formula & space group & theory & result \\
\hline
Ti3VIr2O & Fd-3m & DFT (r2SCAN) & incompressibility 240 GPa \\
Ca3Ag2 & R-3 & BEEF-vdW & net magnetic moment μ 0.00 μB per atom \\
CaPb2O2Br2 & C2/m & DFT (r2SCAN) & formation energy from the elements -1.79 eV per atom \\
LaAs$_{2}$ (lanthanum arsenide) & No. 14 & the study of doping limits (r²SCAN+rVV10, against HSE06's band edges) & n-type Fermi-level limit below E$_{C}$ -0.67 eV \\